Calculated properties

Q: What does r2SCAN with semicore states give for an O atom (bonded to 1 In and 3 Zn at 1.98 to 2.07 Å) in a-InGaZnO4 at a low density of 4.75 g/cm³ (pristine, quenched model 5) (remark: such values missed their lab check; a learned potential made the glass)?
A: The ¹⁷O quadrupole coupling C_Q (eQV_zz/h) is 2.94 MHz.